| compound | symmetry | system | functional | remark | result |
|---|---|---|---|---|---|
| Mg2ZnO3 | P-3m1 | neutral H interstitial defect, 24-atom cell | mBJ | - | total spin magnetic moment of the cell 1 μB; max. atomic spin moment ms 0.215 μB |
| Ru7IrSi8 | Fmmm | neutral antisite Ir on the Si sublattice (next to 1 Ir, 7 Ru and 6 Si), 32-atom cell | HSEsol | doubtful | near-Fermi-level density of states (DOS, window half-width ≈ 0.4 eV) 0.232 states/eV per atom |
| A15 Mo3Ge | - | substitutional Zn on the Ge site, 1 in 8 | LDA | - | near-Fermi-level density of states (DOS, window half-width ≈ 0.4 eV) 0.501 states/eV per atom |
| ZrTi2Nb6 | C2/m | (010) surface plane, 4.6 Å film | AM05 | doubtful: it includes the strain energy of another functional's geometry | surface energy per unit area 2.2 J m⁻² |
| Hf3In4 | P4/mbm | (110) surface, 14.3 Å film | HSE12 | - | near-Fermi-level density of states (DOS, window half-width ≈ 0.2 eV) 0.393 states/eV per atom |
| FrCdI3 | C2/m | - | HSE | - | a-axis lattice constant 14.44 Å; b lattice parameter 11.56 Å; c 6.238 Å; crystallographic density Dx 4.570 g/cc; average nearest-neighbor distance ⟨dNN⟩ 3.038 Å; β (conventional cell) 91.64 ° |
| Ba2MgZn3Si4 | P-4m2 | Pb substituting for Si (site 1 of 3), 25% Pb | r²SCAN | - | a-axis lattice constant 4.571 Å; c 11.01 Å; average distance from the impurity site to the 4 nearest atoms 2.781 Å; relative change in mean atomic volume 7.626 % |
| Sr8Ag | I4/mmm | (001) surface plane, 4.4 Å film | HSE | - | calculated electronic band gap 0.0 eV |
| Cs3Ag2Cl3Br2 | Fmmm | I substituting for Cl (next to 6 Cs), 1 in 9 | r²SCAN+rVV10 | - | calculated largest gap near EF 2.416 eV; calculated gap between the highest occupied and lowest unoccupied levels 2.416 eV |
| NaLi2AcP2 | P-3m1 | neutral antisite Li on the Na sublattice, 54-atom cell, from the pure elements | GGA-PBEsol | - | E_form -0.4 eV |
| ZrCuSi | Pnma | (001) surface plane, 14.4 Å film | r²SCAN | - | electron work function 3.4 eV |
| Mg4Au3Cu | R-3m | Ga substituting for Au (14-fold site), 1 in 12 | r²SCAN | - | ΔE_sub 1.0 eV |
| Pt3GaO8 | R-3m | substitutional Ge on the Ga site, 1 in 4 | HSE06+D3(BJ) | - | ΔE_sub -1.7 eV |
| Hf2Ga2Al | Fdd2 | neutral N interstitial defect, 30-atom cell, from the pure elements | SevenNet-l3i5 (machine-learned potential) | - | E_form -1.6 eV |
| HfCrCo | Amm2 | neutral Hf vacancy (next to 5 Co, 7 Cr and 4 Hf), 36-atom cell, from the pure elements | TM | doubtful: it includes the strain energy of another functional's geometry | E_form 4.1 eV |
| Cd5Zn3Se2Te6 | R3m | neutral Te vacancy (site 1 of 6), 48-atom cell, from the pure elements | PET-OMat-S (machine-learned potential) | - | E_form 2.2 eV |
| Zn3SeTe2 | P63mc | - | PET-OMat-S (machine-learned potential) | without LO-TO splitting | highest optical phonon frequency at Γ 218 cm⁻¹ |
| HfMn4Ga | F-43m | Cd substituting for Ga, 1 in 4 | GGA-PBEsol | - | near-Fermi-level density of states (DOS, window half-width ≈ 0.4 eV) 1.277 states/eV per atom; spin polarization around the Fermi energy 10.58 %; total spin magnetic moment of the cell 3.096 μB; max. atomic spin moment ms 0.468 μB |
| PdFeTe2 | P-3m1 | (11-20) surface, 8.0 Å film | LDA | doubtful: it includes the strain energy of another functional's geometry | surface energy per unit area 0.8 J m⁻² |
| Y3Sc2In2N7 | Imm2 | Sn substituting for In (site 2 of 2), 1 in 4 | EV93 | - | calculated largest gap near EF 0.918 eV; calculated gap between the highest occupied and lowest unoccupied levels 0.000 eV |
| La2AgZn4Ge3 | C222 | Sn substituting for Ge (4-fold site), 1 in 9 | MACE-MPA-0 (machine-learned potential) | - | ΔE_sub 0.0 eV |
| Fr4OCl2 | - | (100) slab, about 14 Å thick (on the ordered crystal's own axes) | r²SCAN | - | ionization potential 2.1 eV |
| Zr5Ru4Cu | P4/mmm | (110) surface plane, 6.8 Å film | r²SCAN | - | surface energy per unit area 2.1 J m⁻² |
| PtPd2Au | C2/m | substitutional In on the Au site, 1 in 9 | r²SCAN+SOC | - | near-Fermi-level density of states (DOS, window half-width ≈ 0.4 eV) 1.095 states/eV per atom |